| Compound | Space group | System | Method | Remark | Result | experiment |
|---|---|---|---|---|---|---|
| orthorhombic ruthenium ditelluride | - | +1.2% axial strain in the [100] direction | PET-MAD-S 1.6 (machine-learned potential) | - | lowest q = 0 optical phonon frequency ν<sub>opt</sub> (minus sign if imaginary) 103.6 cm^-1 | - |
| CsErSe4 | P4/nbm | - | PBEsol | not the ground state | net magnetization 0.45 Bohr magnetons per atom | - |
| HfZrTi<sub>2</sub>Mo<sub>2</sub>N<sub>6</sub> | Pm | (001) in-plane biaxial strain of -2% | PET-OMAD-S (machine-learned potential) | - | strain energy per atom 9.538 meV/atom; ⟨σ<sub>∥</sub>⟩ (tension positive) -7.534 GPa | - |
| BiAlO3 | Pmm2 | - | PBE+D3(BJ) | - | D<sub>calc</sub> 7.688 g/cc; mean nearest-neighbour distance 2.002 Å; a-axis lattice constant 3.001 Å; lattice constant b 3.932 Å; unit-cell parameter c 5.197 Å; Al-site bond length averaged over the 6 nearest neighbours 1.970 Å | BiAlO3 (perovskite, R3c): density 8.201 g/cm³ (from unit-cell volume) |
| TaNbO<sub>5</sub> | C2/m | P = 1.5 GPa | PBEsol | - | a-axis lattice constant 7.653 Å; lattice constant b 7.698 Å; unit-cell parameter c 6.788 Å; D<sub>calc</sub> 6.142 g/cc; mean nearest-neighbour distance 1.921 Å; minimum distance from O to its nearest neighbors 1.883 Å | - |
| Ga<sub>6</sub>TeS<sub>2</sub>Se<sub>3</sub> | P321 | - | PET-OMat-S+D3(BJ) (machine-learned potential) | - | volume per atom 24.5 Å3/atom | - |
| AuCdSn<sub>2</sub> | P-3m1 | (10-10) in-plane biaxial strain of +1.5% | PBEsol | - | unit-cell parameter c 5.693 Å; D<sub>calc</sub> 9.161 g/cc; mean nearest-neighbour distance 2.833 Å; minimum distance from Sn to its nearest neighbors 2.829 Å; d<sub>max</sub> from Sn to its first coordination shell 3.088 Å; perpendicular strain ε<sub>⊥</sub> along the (10-10) normal -1.741 % | - |
| SnSiO<sub>4</sub> | P6<sub>3</sub>mc | - | LDA | - | theoretical electronic band gap 2.90 eV | - |